Simulation summary

Ba1 S5 Sn2 in Pccn, (011) slab, S termination above S and S by r2SCAN+rVV10 → position of filled surface states above the valence band edge 0.60 eV, half the trace of the surface stress tensor (tensile positive) 0.6 N/m
Bi2 O6 Sr1 in P-31m, (0001) slab, a half layer of Sr termination above 3 O by DFT-r2SCAN → position of filled surface states above the valence band edge 0.13 eV, half the trace of the surface stress tensor (tensile positive) -1.1 N/m
nickel metaphosphate in C2/c, (110) slab, Ni termination above a half layer of Ni and O by r2SCAN+U → position of filled surface states above the valence band edge 0.31 eV, unoccupied surface-state position below the conduction band edge 2.44 eV, half the trace of the surface stress tensor (tensile positive) -0.9 N/m
B4 Bi2 O10 Sr1 in P-1, (001) slab, O termination above O and BiO by DFT-r2SCAN → position of filled surface states above the valence band edge 0.19 eV, unoccupied surface-state position below the conduction band edge 0.32 eV, half the trace of the surface stress tensor (tensile positive) 0.9 N/m
rosiaite-type strontium metaantimonate, (10-11) slab, O termination above O and Sb by DFT-r2SCAN → position of filled surface states above the valence band edge 0.77 eV, half the trace of the surface stress tensor (tensile positive) 0.9 N/m
anti-Ruddlesden-Popper Ca4Sb2O in I4/mmm, (001) surface, ending in Ca over Sb by r2SCAN+rVV10 → position of filled surface states above the valence band edge 0.14 eV, half the trace of the surface stress tensor (tensile positive) 0.7 N/m
RbMnO2 in P-1, (110) surface, ending in Rb over Rb and Rb by r2SCAN+U → position of filled surface states above the valence band edge 0.33 eV, half the trace of the surface stress tensor (tensile positive) 0.3 N/m
Pb2ZrTiO6 in Cm, (010) surface, ending in half a plane of O over Pb2ZrTiO2 by DFT-r2SCAN → position of filled surface states above the valence band edge 0.41 eV, half the trace of the surface stress tensor (tensile positive) 2.1 N/m
O4 Sr2 Zr1 in Pbam, (111) slab, 2 O termination above SrO by DFT-r2SCAN → position of filled surface states above the valence band edge 0.29 eV, unoccupied surface-state position below the conduction band edge 0.56 eV, half the trace of the surface stress tensor (tensile positive) -0.1 N/m
O20 Sn9 Ti1 in C2/m, (010) slab, 5 O termination above TiSn9O10 by DFT-r2SCAN → position of filled surface states above the valence band edge 0.45 eV, unoccupied surface-state position below the conduction band edge 0.23 eV, half the trace of the surface stress tensor (tensile positive) 0.7 N/m
Ba1 Mg1 O8 Si2 Sr2 in P-3m1, (10-10) slab, a half layer of BaMg termination above 2 O and SrSiO2 by DFT-r2SCAN → position of filled surface states above the valence band edge 0.18 eV, half the trace of the surface stress tensor (tensile positive) -0.3 N/m
NiCO3 in R-3c, (10-14) surface, ending in O over NiCO by r2SCAN+U → position of filled surface states above the valence band edge 0.44 eV, unoccupied surface-state position below the conduction band edge 0.37 eV, half the trace of the surface stress tensor (tensile positive) 1.7 N/m
LiLa2OsO6 in P21/c, (010) surface, ending in O over O by DFT-r2SCAN → position of filled surface states above the valence band edge 0.42 eV, half the trace of the surface stress tensor (tensile positive) -0.1 N/m
SrCaCrF7 in Pnma, (100) surface, ending in F over CaF4 by r2SCAN+U → position of filled surface states above the valence band edge 0.65 eV, unoccupied surface-state position below the conduction band edge 0.14 eV, half the trace of the surface stress tensor (tensile positive) 0.4 N/m
Hf3TiO8 in P-1, (010) surface, ending in 2 O over 2 O and 2 Hf by DFT-r2SCAN → position of filled surface states above the valence band edge 0.21 eV, half the trace of the surface stress tensor (tensile positive) 2.7 N/m
N2 Se1 Te2 Y4 in C2/m, (010) slab, N2 Se1 Te2 Y4 termination above N2 Se1 Te2 Y4 by DFT-r2SCAN → position of filled surface states above the valence band edge 0.36 eV, unoccupied surface-state position below the conduction band edge 0.10 eV, half the trace of the surface stress tensor (tensile positive) -0.1 N/m
KY(SeO3)2 in Pnma, (001) surface, ending in 2 O over Se and Y by DFT-r2SCAN → position of filled surface states above the valence band edge 0.23 eV, half the trace of the surface stress tensor (tensile positive) 0.1 N/m
Ba1 O7 Sr1 Ta2 in Immm, (100) slab, Ba1 O7 Sr1 Ta2 termination above Ba1 O7 Sr1 Ta2 by DFT-r2SCAN → position of filled surface states above the valence band edge 0.43 eV, unoccupied surface-state position below the conduction band edge 0.27 eV, half the trace of the surface stress tensor (tensile positive) 1.2 N/m
C13H14Cl2N2Zn in P21/m, (001) slab, Cl termination above 2 H by r2SCAN+rVV10 → position of filled surface states above the valence band edge 0.35 eV, half the trace of the surface stress tensor (tensile positive) 0.0 N/m
beta-sodium aluminate, (010) slab, O termination above NaAl by DFT-r2SCAN → position of filled surface states above the valence band edge 0.78 eV, unoccupied surface-state position below the conduction band edge 0.14 eV, half the trace of the surface stress tensor (tensile positive) 0.1 N/m
hexagonal Na3Bi in P63/mmc, (10-11) surface, ending in Na over 2 Na by r2SCAN+rVV10 → position of filled surface states above the valence band edge 0.13 eV, half the trace of the surface stress tensor (tensile positive) 0.2 N/m
gallium monoxide in Imm2, (010) slab, Ga termination above 2 O by DFT-r2SCAN → position of filled surface states above the valence band edge 0.67 eV, half the trace of the surface stress tensor (tensile positive) -1.1 N/m
Mg2GeO4 in Fd-3m, (111) surface, ending in half a plane of Mg over 4 O by DFT-r2SCAN → position of filled surface states above the valence band edge 0.23 eV, unoccupied surface-state position below the conduction band edge 0.69 eV, half the trace of the surface stress tensor (tensile positive) -4.1 N/m
nickel metavanadate in C2/c, (11-1) slab, O termination above V by r2SCAN+U → position of filled surface states above the valence band edge 0.42 eV, half the trace of the surface stress tensor (tensile positive) -0.3 N/m
B6 O18 Rh1 Sr6 Y1 in R-3, (10-11) slab, a half layer of YO2 termination above B by DFT-r2SCAN → position of filled surface states above the valence band edge 0.64 eV, unoccupied surface-state position below the conduction band edge 0.42 eV, half the trace of the surface stress tensor (tensile positive) -0.7 N/m
Bi1 In2 S4 in P4/nnc, (110) slab, a half layer of Bi termination above S by r2SCAN+rVV10 → position of filled surface states above the valence band edge 0.14 eV, unoccupied surface-state position below the conduction band edge 0.31 eV, half the trace of the surface stress tensor (tensile positive) 0.1 N/m
O2 Rb1 Y1 in R-3m, (10-11) slab, a half layer of Rb termination above O by DFT-r2SCAN → position of filled surface states above the valence band edge 0.21 eV, half the trace of the surface stress tensor (tensile positive) 0.4 N/m
high-temperature barium germanate, (001) slab, O termination above Ba by DFT-r2SCAN → position of filled surface states above the valence band edge 0.37 eV, half the trace of the surface stress tensor (tensile positive) 0.5 N/m
Mg2PdF8 in C2/m, (021) surface, ending in F over MgF2 by DFT-r2SCAN → position of filled surface states above the valence band edge 0.64 eV, half the trace of the surface stress tensor (tensile positive) 1.0 N/m
As4 Ca3 Si2 in P21/c, (010) slab, Ca2As termination above As by DFT-r2SCAN → position of filled surface states above the valence band edge 0.11 eV, half the trace of the surface stress tensor (tensile positive) 0.8 N/m
Gd1 O6 Sb1 Sr2 in P21/c, (10-1) slab, O termination above O and O by DFT-r2SCAN → position of filled surface states above the valence band edge 0.39 eV, unoccupied surface-state position below the conduction band edge 1.25 eV, half the trace of the surface stress tensor (tensile positive) 1.4 N/m
luzonite-type In3GaAs4 in P-43m, (210) surface, ending in half a plane of InGa over As by r2SCAN+rVV10 → position of filled surface states above the valence band edge 0.38 eV, half the trace of the surface stress tensor (tensile positive) 1.1 N/m